DFT results

HSE06 hybrid DFT predicts that a neutral missing Nb atom (v_Nb) in Ba3ScNb2O9 (No. 164) (30-atom cell) has a density of electronic states g(E) within roughly 0.4 eV on either side of the Fermi level of 0.400 states/eV per atom.